First-principles data

In2MnSnTe4 (space group I-42m), (001) in-plane biaxial strain of +1.6% / PBE / net spin moment: 0.0 μB/atom
SnGe3Si8 (space group P3m1), +1.2% biaxial strain in the (0001) plane / GFN1-xTB (tight binding) / calculated electronic band gap: 0.0 eV
perovskite F3KMg, (001) in-plane biaxial strain of +2% / HSE06@PBE / calculated electronic band gap: 9.3 eV
GeLaPt2Sn (space group Pmm2), +3% [001] uniaxial strain / PBE / electronic DOS in a window of about ±0.2 eV centered on the Fermi energy: 0.599 states/eV per atom
HfO6Sr2Ti (space group I4/m), +3.6% biaxial strain parallel to (001), zero out-of-plane strain / PBEsol / average in-plane stress (tensile positive): 11.71 GPa
AlGaIn2N4 (space group P3m1), -2.4% [0001] uniaxial strain / PBEsol / calculated electronic band gap: 0.6 eV
AlAs5Ga4 (space group R3m) / PBE / calculated electronic band gap: 0.4 eV [experiment: Al0.2Ga0.8As (alloy, F-43m): band gap 1.76 eV (film, low temperature, -400 mV bias, photocurrent onset)]
K5LiSe3 (space group P-62m) / PBEsol / volume per atom: 35 Å³ per atom